First-principles data

Y3SrSe4 in Cmmm / r2SCAN+rVV10 / imaginary dielectric function ε_2 (interband only) at 0.5 eV: 33 / imaginary dielectric function ε_2 (interband only) at 0.75 eV: 9.2 / imaginary dielectric function ε_2 (interband only) at 1 eV: 3.4 / imaginary dielectric function ε_2 (interband only) at 1.25 eV: 2.0 / imaginary dielectric function ε_2 (interband only) at 1.5 eV: 1.6 / imaginary dielectric function ε_2 (interband only) at 2 eV: 1.4
Zn17Sc2 in R-3m / r2SCAN meta-GGA / imaginary dielectric function ε_2 (interband only) at 3 eV: 26 / imaginary dielectric function ε_2 (interband only) at 5 eV: 5.0
Ni4FeHf in F-43m / r2SCAN meta-GGA / imaginary dielectric function ε_2 (interband only) at 0.5 eV: 41 / imaginary dielectric function ε_2 (interband only) at 0.75 eV: 93 / imaginary dielectric function ε_2 (interband only) at 1 eV: 80 / imaginary dielectric function ε_2 (interband only) at 1.25 eV: 54 / imaginary dielectric function ε_2 (interband only) at 1.5 eV: 44 / imaginary dielectric function ε_2 (interband only) at 2 eV: 22
Ir5Ce2B2 in R-3m / r2SCAN meta-GGA / imaginary dielectric function ε_2 (interband only) at 0.5 eV: 47 / imaginary dielectric function ε_2 (interband only) at 0.75 eV: 46 / imaginary dielectric function ε_2 (interband only) at 1 eV: 52 / imaginary dielectric function ε_2 (interband only) at 1.25 eV: 45 / imaginary dielectric function ε_2 (interband only) at 1.5 eV: 38 / imaginary dielectric function ε_2 (interband only) at 2 eV: 30